First-principles data

rev-vdW-DF2 predicts that a 5-atom Zn cluster on bare β-Si3N4(0001) (lowest form found, unreacted with the surface) (remark: the same calculation in r2SCAN+rVV10 missed its lab check; the surface is metastable, as it has a lower form) has an E/atom above the bulk metal of -0.45 eV, a binding energy per atom relative to free atoms (positive = bound) of 1.55 eV and a fragmentation energy, N → 3 + 2 atoms, both fragments adsorbed of 0.03 eV. rev-vdW-DF2 predicts that a 6-atom Ni cluster on monolayer MoTe2 (lowest form found, unreacted with the surface) (remark: the same calculation in r2SCAN+rVV10 missed its lab check; an atom lies within the surface; rests on an intact structure that is metastable against reacting with the surface) has an E/atom above the bulk metal of 1.43 eV and a fragmentation energy, N → 4 + 2 atoms, both fragments adsorbed of -1.99 eV.